Task: estimate the B2GP-PLYP-D3(BJ)//ωB97X-D3(BJ) result for electron-impact dissociative attachment of GeCl₃Br gas forming GeCl₂Br and Cl⁻ (remark: not checked against measurements).
Answer: thermochemical threshold at 0 K 0.20 eV